formula; symmetry; case; method; remark; result
WRh2Al; P4/mmm, tetragonal; -; r²SCAN; doubtful: the average over energy may be far from the value at the Fermi level itself, and can even change the other way; "average DOS within approximately ±0.2 eV of the Fermi level 0.274 states/eV per atom; average electron speed at the Fermi level 6.691 10⁵ m/s"
ScPd4CuGa2; P4/mmm; -; HSE06; -; average DOS within approximately ±0.2 eV of the Fermi level 0.333 states/eV per atom
VSiSb; P4/nmm, tetragonal; using the NbSiSb cell parameters; r²SCAN; -; "average DOS within approximately ±0.2 eV of the Fermi level 0.254 states/eV per atom; free-carrier plasma energy averaged over all directions 1.628 eV; ab-plane unscreened plasma frequency 1.693 eV; c-axis Drude plasma frequency 1.490 eV; product of resistivity and electron mean free path, averaged over directions 57.96 10⁻¹⁶ Ω m²; resistivity–mean free path product in the basal plane 52.25 10⁻¹⁶ Ω m²"
Hf2Pd3Ag; P4mm, tetragonal; +1% strain applied along the [001] axis; BEEF-vdW; -; "average DOS within approximately ±0.2 eV of the Fermi level 0.392 states/eV per atom; energy difference ΔE with respect to the unstrained lattice 0.894 meV atom⁻¹; tension-positive uniaxial stress 1.516 GPa"
LaNiSb2; P4/nmm, tetragonal; biaxially strained by +1% in the (110) plane; PBEsol; -; "average DOS within approximately ±0.2 eV of the Fermi level 0.671 states/eV per atom; energy difference ΔE with respect to the unstrained lattice 1.887 meV atom⁻¹; mean in-plane stress (negative in compression) 1.249 GPa"
Ba5In; P4/mmm, tetragonal; under biaxial strain of +2.4% in the (100) plane, other dimensions fixed; AM05; -; average DOS within approximately ±0.2 eV of the Fermi level 1.489 states/eV per atom
VFe3; I4/mmm; -; r²SCAN; doubtful; "average DOS within approximately ±0.2 eV of the Fermi level 0.444 states/eV per atom; average electron speed at the Fermi level 4.425 10⁵ m/s; spin polarization near the Fermi level -39.33 %; largest local spin magnetic moment μ_spin 2.708 Bohr magnetons"
Ti2GaN; R-3m, rhombohedral; at 20 gigapascals; r2SCAN+rVV10; -; "average DOS within approximately ±0.2 eV of the Fermi level 0.335 states/eV per atom; average electron speed at the Fermi level 4.079 10⁵ m/s"
LaScNi2Sn2; P-3m1; at 3 GPa; OFR2; -; average DOS within approximately ±0.2 eV of the Fermi level 0.434 states/eV per atom
TiCuAl; Immm, orthorhombic; -; PBEsol; -; "average DOS within approximately ±0.2 eV of the Fermi level 0.941 states/eV per atom; free-carrier plasma energy averaged over all directions 3.942 eV; product of resistivity and electron mean free path, averaged over directions 10.13 10⁻¹⁶ Ω m²"
Nb2Co; I4/mcm, tetragonal; biaxially strained by +1.5% in the (110) plane; r²SCAN; -; "average DOS within approximately ±0.2 eV of the Fermi level 0.867 states/eV per atom; energy difference ΔE with respect to the unstrained lattice 4.522 meV atom⁻¹; mean in-plane stress (negative in compression) 3.115 GPa"
TiCoSi; P4/nmm, tetragonal; -; LDA; -; "average DOS within approximately ±0.2 eV of the Fermi level 0.814 states/eV per atom; polycrystalline shear modulus in the Voigt-Reuss-Hill approximation 100.2 GPa; polycrystalline Young's modulus (Hill) 256.6 GPa; single-crystal elastic constant C11 287.0 GPa; single-crystal elastic constant C12 166.4 GPa; single-crystal elastic constant C13 117.8 GPa"